Computed values

With DFT-HSE06, we obtain for Se replacing O (Se(O)) in monoclinic hafnium oxide (P2₁/c, no. 14) (oxygen site having 3 hafnium neighbours, mean distance 2.08 Å, excess of spin-up over spin-down worth 0 μB at charge +2 and 1 μB at charge +1) (remark: it has rearranged away from the named sites; one charge is never the lowest (negative U)) a mass-weighted displacement ΔQ between the charge states (+2/+1) of 5.07 amu^½ Å and a largest displacement of an atom between the charge states (+2/+1) of 0.39 Å.
Calculations on Nb at an interstitial site (Nbᵢ) in silicon-I (total spin moment of 2 μB in the +1 charge state and 1 μB in the 0 charge state) with DFT-HSE06 yield a mass-weighted displacement ΔQ between the charge states (+1/0) of 1.07 amu^½ Å and a largest displacement of an atom between the charge states (+1/0) of 0.07 Å.
Calculations on N at an interstitial site (Nᵢ) in low quartz (silica) (M_tot = 0 μ_B at q = -1, M_tot = 1 μ_B at q = -2, metastable state at q = -1) with DFT-r2SCAN (remark: one charge is never the lowest (negative U)) yield a mass-weighted displacement ΔQ between the charge states (-1/-2) of 5.89 amu^½ Å and a largest displacement of an atom between the charge states (-1/-2) of 0.70 Å.
Calculations on interstitial C in beta-Si3N4 (P63/m) (net spin 1 μB at charge -1 and 0 μB at charge -2, in a metastable form at charge -2) with DFT-HSE06 yield a mass-weighted displacement ΔQ between the charge states (-1/-2) of 4.33 amu^½ Å and a largest displacement of an atom between the charge states (-1/-2) of 0.65 Å.
With DFT-HSE06, we obtain for F on N's site next to a vacancy of Ga in wurtzite GaN (P63mc) (net spin 1 μB at charge +2 and 2 μB at charge +1) (remark: the spin is unsure; may be a broken-symmetry spin state) a mass-weighted displacement ΔQ between the charge states (+2/+1) of 1.92 amu^½ Å and a largest displacement of an atom between the charge states (+2/+1) of 0.20 Å.